Simulation summary

| compound | symmetry | method | shortest C–neighbor distance in the first coordination shell [angstrom] | maximum first-shell bond length around carbon [angstrom] |
|---|---|---|---|---|
| Hf2TiC3 | No. 10 | DFT (PBEsol) | 2.214 | 2.300 |
| ordered Ge0.5Si4.5C | No. 6 | DFT (PBEsol) | 1.914 | 2.051 |